DFT results

Within LDA, a (101)-oriented surface of Ba5CaMg4 [P4/mmm, #123] (12.6 Å thick layer) (remark: doubtful) is found to have a mean density of states in a window of roughly ±0.2 eV centred on EF of 0.983 states/eV per atom. WTiSi2C4 [P3m1] was studied in HSE, where its mean density of states in a window of roughly ±0.2 eV centred on EF equals 0.241 states/eV per atom. A (110)-oriented surface of ZrAuZn2 [F-43m, #216] (4.5 Å thick layer) was studied in HSE, where its mean density of states in a window of roughly ±0.2 eV centred on EF equals 0.551 states/eV per atom. A (100)-oriented surface of LaYBC2 [I4mm, #107] (11.2 Å thick layer) was studied in HSE12, where its mean density of states in a window of roughly ±0.2 eV centred on EF equals 0.283 states/eV per atom. A (10-10)-oriented surface of ZrNbMn4 [P-3m1, #164] (12.5 Å thick layer) was studied in HSE, where its mean density of states in a window of roughly ±0.2 eV centred on EF equals 0.563 states/eV per atom, its spin polarisation of the electronic states near the Fermi level equals -5.54 % and its maximum local spin moment equals 4.289 μB. NiAgCu2Al6 [P3m1, #156] was studied in vdW-DF3-opt1, where its mean density of states in a window of roughly ±0.2 eV centred on EF equals 0.285 states/eV per atom. Within GGA-PBEsol, a (111)-oriented surface of VPd3 [Pm-3m, #221] (11.1 Å thick layer) is found to have a mean density of states in a window of roughly ±0.2 eV centred on EF of 1.070 states/eV per atom, a spin polarisation of the electronic states near the Fermi level of 64.28 % and a maximum local spin moment of 1.567 μB. Within HSE12s, half-Heusler HoAuPb is found to have a mean density of states in a window of roughly ±0.2 eV centred on EF of 1.415 states/eV per atom, a spin polarisation of the electronic states near the Fermi level of -64.23 % and a maximum local spin moment of 3.247 μB. The (110) surface of Pt2Ni5Ga2 [C2/m] (13.5 Å film) was studied in HSE, where its mean density of states in a window of roughly ±0.2 eV centred on EF equals 0.592 states/eV per atom. Within GGA-PBEsol, a (001)-oriented surface of RuCoAl [Cmcm, #63] (6.4 Å thick layer) is found to have a mean density of states in a window of roughly ±0.2 eV centred on EF of 1.271 states/eV per atom, a spin polarisation of the electronic states near the Fermi level of -26.28 % and a maximum local spin moment of 1.619 μB. A (100)-oriented surface of HfZrTa2Si2 [I4mm, #107] (3.8 Å thick layer) was studied in rev-vdW-DF2, where its mean density of states in a window of roughly ±0.2 eV centred on EF equals 1.343 states/eV per atom. Within r²SCAN, a (11-20)-oriented surface of Ba2PtCu [R3m, #160] (6.7 Å thick layer) is found to have a mean density of states in a window of roughly ±0.2 eV centred on EF of 0.639 states/eV per atom. The (11-20) surface of Y4ZnC2Bi [P-6m2] (9.1 Å film) was studied in HSE, where its mean density of states in a window of roughly ±0.2 eV centred on EF equals 0.168 states/eV per atom. A (001) slab of Co2PtNi2 (~8 Å thick ({110} of the parent tetragonal lattice)) was studied in GGA-PBEsol, where its mean density of states in a window of roughly ±0.2 eV centred on EF equals 1.422 states/eV per atom, its spin polarisation of the electronic states near the Fermi level equals -70.37 % and its maximum local spin moment equals 2.036 μB. Hf6In2N [P-3m1, #164] was studied in r²SCAN, where its mean density of states in a window of roughly ±0.2 eV centred on EF equals 0.817 states/eV per atom. A (100)-oriented surface of Mg4AgCu [I422, #97] (9.7 Å thick layer) was studied in r2SCAN+rVV10 (remark: doubtful), where its mean density of states in a window of roughly ±0.2 eV centred on EF equals 0.387 states/eV per atom. A (100) slab of AuGeTe4 (thickness t ≈ 10 Å (ordered-cell indices), Se substitution at the outermost Te sites) was studied in optB88-vdW (remark: doubtful), where its mean density of states in a window of roughly ±0.2 eV centred on EF equals 0.454 states/eV per atom. TaPt3Ni [C2/c, #15] was studied in SOGGA, where its mean density of states in a window of roughly ±0.2 eV centred on EF equals 0.907 states/eV per atom. Within HSE, AlTiSiN [P63mc, #186] is found to have a mean density of states in a window of roughly ±0.2 eV centred on EF of 0.461 states/eV per atom. CaPtGe [Imm2] was studied in HSE, where its mean density of states in a window of roughly ±0.2 eV centred on EF equals 0.296 states/eV per atom. A nanosheet of NbMo3S8 [Cm, #8] (thickness 1 layer) was studied in r2SCAN+D3(BJ), where its mean density of states in a window of roughly ±0.2 eV centred on EF equals 0.271 states/eV per atom. A (001)-oriented surface of Ti3W [Cmcm, #63] (8.8 Å thick layer) was studied in vdW-DF-cx, where its mean density of states in a window of roughly ±0.2 eV centred on EF equals 1.403 states/eV per atom. The (001) surface of TaPd2 [I4/mmm] (12.5 Å film) was studied in optB88-vdW, where its mean density of states in a window of roughly ±0.2 eV centred on EF equals 0.701 states/eV per atom. Within v2-sregTM, a (101)-oriented surface of BaY2O2 [I4/mmm, #139] (7.7 Å thick layer) is found to have a mean density of states in a window of roughly ±0.2 eV centred on EF of 0.607 states/eV per atom. Within GGA-PBEsol, a (101)-oriented surface of Pt2AgZn2 [P4/mbm, #127] (10.5 Å thick layer) is found to have a mean density of states in a window of roughly ±0.2 eV centred on EF of 0.352 states/eV per atom. Within r²SCAN, AlB2-type YSi2 is found to have a mean density of states in a window of roughly ±0.2 eV centred on EF of 0.575 states/eV per atom and an average band velocity magnitude at EF of 7.239 10⁵ m/s. Within r²SCAN, a (010)-oriented surface of Sc6Ir5Pt [Cmmm, #65] (19.9 Å thick layer) is found to have a mean density of states in a window of roughly ±0.2 eV centred on EF of 0.541 states/eV per atom. Within rev-vdW-DF2, Ti3Nb2 [I4/mmm, #139] is found to have a mean density of states in a window of roughly ±0.2 eV centred on EF of 1.718 states/eV per atom. A (001)-oriented surface of cubic Zr2C [Fd-3m, #227] (7.0 Å thick layer) was studied in vdW-DF3-opt1, where its mean density of states in a window of roughly ±0.2 eV centred on EF equals 0.771 states/eV per atom. A (100)-oriented surface of CsGaP [Immm, #71] (5.8 Å thick layer) was studied in LDA (remark: doubtful: the run may have ended in a false, metastable or unconverged electronic or spin state), where its mean density of states in a window of roughly ±0.2 eV centred on EF equals 0.779 states/eV per atom. The (010) surface of GeSiCSn [Pmm2] (9.4 Å film) was studied in BEEF-vdW, where its mean density of states in a window of roughly ±0.2 eV centred on EF equals 0.328 states/eV per atom. A (001)-oriented surface of Pd6Cu2Ge [C2/m, #12] (15.4 Å thick layer) was studied in GGA-PBEsol, where its mean density of states in a window of roughly ±0.2 eV centred on EF equals 0.581 states/eV per atom.